Computed values

Ir(C2H4)Cp adsorbed on Ir(211) / optB88-vdW//rev-vdW-DF2 (remark: the same calculation in rev-vdW-DF2 missed its lab check) / energy of formation from Ir(s), CH4(g) and H2(g) 5.05 eV
CHCHC adsorbed on Si-terminated HfSi(210) (axes b < c < a) / optB88-vdW//rev-vdW-DF2 (remark: the same calculation in rev-vdW-DF2 missed its lab check) / formation energy with CH4(g) and H2(g) as reference states 3.24 eV
N on O's site in amorphous Ga-Zn oxide (Ga:Zn = 1:2), at an O site originally bonded to Zn at 1.90 Å, Zn at 1.92 Å, Zn at 1.95 Å, Zn at 2.04 Å, Fermi level at the conduction band minimum, against ½N2 and ½O2 / HISS (remark: a learned potential made the glass; not checked against measurements, and a related check on crystals missed; one site in one model) / formation energy of the defect in the +1 charge state 6.94 eV / formation energy of the defect in the -1 charge state 3.44 eV
O_i defect in amorphous In-Ga-Zn oxide, cation ratio In:Ga:Zn = 2:3:1, peroxide dumbbell when relaxed at charge 0, O–In bonds of 2.11/2.17 Å at one end and 2.12/2.12 Å at the other, ε_F at CBM, vs. ½O2 / r2SCAN (remark: a learned potential made the glass; not checked against measurements, and a related check on crystals missed; one site in one model) / formation energy of the defect in the 0 charge state 1.04 eV / formation energy of the defect in the -2 charge state -1.25 eV
substitutional nitrogen impurity (N_O) in an amorphous oxide of In and Zn in the atomic ratio 2:1, O site with In nearest neighbors at 2.13, 2.17, 2.18 and 2.24 Å before doping, E_C − E_F = 0, energies referred to ½N2 and ½O2 / DD-PBE0 (remark: a learned potential made the glass; not checked against measurements, and a related check on crystals missed; one site in one model) / formation energy of the defect in the +1 charge state 5.00 eV / formation energy of the defect in the -1 charge state 4.15 eV
O interstitial defect in a low-density amorphous InGaZnO4 network (5.53 g cm⁻³), at a site where it rests at charge 0 as a peroxide ion, with O bonded to Zn at 2.06 Å, Ga at 2.23 Å, In at 2.43 Å, and O bonded to Zn at 2.03 Å, In at 2.19 Å, Fermi level at the conduction band minimum, against ½O2 / DD-PBE0 (remark: a learned potential made the glass; not checked against measurements, and a related check on crystals missed; a single hole may be bound too weakly; one site in one model) / formation energy of the defect in the -1 charge state -0.57 eV
ZrCl2 adsorbed on Si-terminated ZrSi2(021) (axes c < a < b) / rev-vdW-DF2 (remark: this method missed its lab check) / energy of formation from Zr(s), HCl(g) and H2(g) -4.47 eV
CCN on the Ru/Si-terminated CsCl-type RuSi(110) surface / rev-vdW-DF2 (remark: this method missed its lab check) / energy of formation from CH4(g), NH3(g) and H2(g) 4.54 eV
an interstitial O2 molecule in amorphous In-Ga oxide (In:Ga = 1:2), at a site beside a void where it rests at charge 0 as a triplet O2 molecule, with O bonded to no metal, and O bonded to no metal, Fermi level at the conduction band minimum, against O2 gas / HSE06 (relaxed in HSE06) (remark: a learned potential made the glass; not checked against measurements, and a related check on crystals missed; without dispersion; one site in one model) / formation energy of the defect in the 0 charge state 1.92 eV / formation energy of the defect in the -1 charge state 0.42 eV / formation energy of the defect in the -2 charge state -0.24 eV
flake-C13 adsorbed on Rh(111), flake-C13: three fused rings of six bare carbon atoms, around one that they share / r²SCAN+rVV10//rev-vdW-DF2 (remark: the same calculation in rev-vdW-DF2 missed its lab check; the slab's lower magnetic state isn't used) / formation energy with CH4(g) and H2(g) as reference states 22.83 eV
CH3CH(CH3)NCHCH(ads) on NiSi2(111) with Si termination / rev-vdW-DF2 (remark: this method missed its lab check) / energy of formation from CH4(g), NH3(g) and H2(g) 3.77 eV
chain-C6 adsorbed on Al-terminated θ-CuAl2(001), chain-C6: a chain of bare carbon atoms / RPBE//rev-vdW-DF2 (remark: the same calculation in rev-vdW-DF2 missed its lab check) / formation energy with CH4(g) and H2(g) as reference states 11.94 eV